Simulation summary

compound, symmetry, case, method, remark, result
orthorhombic Ru6Sn3TaZr2, Cmmm, -, PET-OMAD-S (machine-learned potential), doubtful: the cell is unstable against strain in DFT, Hill-averaged shear modulus GH 83.77 GPa; Young's modulus E in the Hill approximation 220.5 GPa; νH 0.316; aggregate compressional wave velocity VP 5.256 km s⁻¹; transverse elastic wave velocity in the polycrystal 2.725 km s⁻¹; Debye temperature derived from elastic moduli 358.4 K
monoclinic GaSi2Y2, C2/m, -, AM05, -, volume 19.8 Å³ per atom
hexagonal Co5Mg, P-62m, on the lattice of MgRh5, PBEsol, "doubtful: a control may not isolate what it is meant to, or may not be quite as described", lowest q = 0 optical phonon frequency ν_opt (minus sign if imaginary) 35.89 cm⁻¹
V5Si, Cmmm, at 1.5 GPa, PET-OMAD-S (machine-learned potential), -, volume 12.6 Å³ per atom
cubic GeLiZn, F-43m, -, HSE06, -, elastic modulus C44 2.54 GPa; νH 0.469; aggregate compressional wave velocity VP 3.201 km s⁻¹; transverse elastic wave velocity in the polycrystal 0.774 km s⁻¹; Debye temperature derived from elastic moduli 103.3 K
cubic Cu4MgTi, F-43m, -, SevenNet-l3i5 (machine-learned potential), -, Hill-averaged shear modulus GH 45.36 GPa; Young's modulus E in the Hill approximation 120.7 GPa; elastic modulus C11 163.0 GPa; elastic modulus C12 96.37 GPa; elastic modulus C44 55.78 GPa; νH 0.330
La3YSc2Se3S3, Cm, -, BEEF-vdW, -, volume 23.8 Å³ per atom
rhombohedral Ge3N8Si2Zr, R-3m, -, r2SCAN, -, formation energy per atom -0.48 eV atom⁻¹
cubic AgAsBa2, Fm-3m, -, BEEF-vdW, -, volume 33.6 Å³ per atom
SrSn2Br5Cl, Cm, on the lattice of SrPb2Br5Cl, HSE06, -, theoretical lowest direct band-gap energy E_dir 3.624 eV
cubic AlCaH6Na, F-43m, -, rSCAN, -, electron effective mass 0.55 mₑ
triclinic InSSb2, P-1, -, PBEsol, -, B0 26 GPa
tetragonal AlIn2N3, I-4m2, "+1.5% biaxial strain in the (001) plane, other dimensions held", r2SCAN, -, mean nearest-neighbor separation 2.060 angstrom; minimum distance from N to its nearest neighbors 1.956 angstrom; distance from N to its farthest first-shell neighbor 2.174 angstrom
rhombohedral BaF6V, R-3m, -, r2SCAN, "doubtful: the run may have ended in a false, metastable or unconverged electronic or spin state", lowest q = 0 optical phonon frequency ν_opt (minus sign if imaginary) -724.4 cm⁻¹
Ba4Ge3O10, I4/mmm, -1.5% uniaxial strain along [110], HSE06, -, cell parameter a 3.903 angstrom; unit-cell edge length c 28.89 angstrom; mass per unit volume 6.998 g/cm3; mean nearest-neighbor separation 2.114 angstrom; minimum distance from O to its nearest neighbors 1.872 angstrom; distance from O to its farthest first-shell neighbor 1.966 angstrom
monoclinic Al2Cu2SSeTe2, C2, "+3% uniaxial strain along [010], other dimensions held", r2SCAN, -, mean nearest-neighbor separation 2.412 angstrom; minimum distance from Te to its nearest neighbors 2.585 angstrom; distance from Te to its farthest first-shell neighbor 2.621 angstrom